DFT results

Calculations on HCl-adsorbed anatase TiO₂(101) (3.4 HCl/nm², initially bare) (1.16 nm² cell) with r2SCAN+rVV10 (remark: from a provisional projection) yield an ICOHP_avg,before of retained O–Ti back bonds for surface O that ends up bonded to 1 added H of -5.92 eV and a mean ICOHP of the intact O–Ti back bonds after modification, for surface O bonded to 1 added H of -3.78 eV.